Calculated properties

pristine Ru(0001), band of the antisymmetric C-H stretch of CH3 bonded to C (6 modes per cell) at the reacting site after the step Cu(acac)2 → Cu(acac)* + acac*, cell area 1.0 nm² / r2SCAN+rVV10 (remark: such values missed their lab check in r2SCAN+rVV10; the product may have lower forms) / harmonic wavenumber of the band's lowest mode 3049 cm-1 / harmonic wavenumber of the band's highest mode 3141 cm-1